First-principles data

[AM05] C7 Ge1 (Cm, no. 8) (remark: doubtful: it includes the strain energy of another functional's geometry): mixing energy relative to Ge and C in the P63/mmc structure = 656.1 meV per atom